DFT results

Ti5Ga3Al (P63/mcm), (10-10) surface plane, slab: large by RPBE -> hydrogen adsorption energy calculated with the RPBE functional -1.115 eV
Pd2Te3 (R-3m) by r²SCAN -> volume per atom 24.2 Å^3/atom